We ran optB86b-vdW on double-layer PtSe2 with a 180° interlayer rotation and atomic planes stacked AbC CbA from bottom to top (8 GPa out-of-plane compression, bottom-to-top site notation, anions capitalized) (remark: not checked against measurements; sensitive to the choice of valence shells) and found that its energy (enthalpy) relative to AbC AcB stacking is 624.14 meV per unit cell and its interlayer spacing between the facing atomic planes is 3.110 Å.

When double-layer SnS2 with a 180° interlayer rotation and atomic planes stacked AbC CbA from bottom to top (4 GPa out-of-plane compression, bottom-to-top site notation, anions capitalized) is calculated with LDA (remark: not checked against measurements), the energy (enthalpy) relative to AbC AcB stacking is 307.99 meV per unit cell and the interlayer spacing between the facing atomic planes is 3.201 Å.

We ran r2SCAN+rVV10 on an antiparallel bilayer of HfS2 with its upper layer shifted 5/12 of the cell's long diagonal from AbC CbA stacking (under a vertical pressure of 2 GPa, sites lettered from the bottom, anions in capitals, AbC AcB is at 1/3) (remark: not checked against measurements) and found that its energy (enthalpy) relative to AbC AcB stacking is 12.76 meV per unit cell, its interlayer spacing between the facing atomic planes is 2.903 Å and its electrostatic potential step (vacuum above minus below) is 26.5 mV.

We ran HSE06-D3(BJ) on r2SCAN+rVV10 geometries on double-layer PtS2 with a 180° interlayer rotation and atomic planes stacked AbC CbA from bottom to top (4 GPa out-of-plane compression, bottom-to-top site notation, anions capitalized) (remark: not checked against measurements; sensitive to the layer spacing, which this method didn't relax) and found that its energy (enthalpy) relative to AbC AcB stacking is 384.16 meV per unit cell.

When an antiparallel bilayer of ZrSe2 with its upper layer shifted 1/6 of the cell's long diagonal from AbC CbA stacking (under a vertical pressure of 1 GPa, sites lettered from the bottom, anions in capitals, AbC AcB is at 1/3) is calculated with r2SCAN+rVV10 (remark: not checked against measurements), the energy (enthalpy) relative to AbC AcB stacking is 62.79 meV per unit cell, the interlayer spacing between the facing atomic planes is 3.292 Å and the electrostatic potential step (vacuum above minus below) is 18.6 mV.

When double-layer HfSe2 with a 180° interlayer rotation and atomic planes stacked AbC CbA from bottom to top (4 GPa out-of-plane compression, bottom-to-top site notation, anions capitalized) is calculated with LDA (remark: not checked against measurements), the energy (enthalpy) relative to AbC AcB stacking is 196.93 meV per unit cell and the interlayer spacing between the facing atomic planes is 3.131 Å.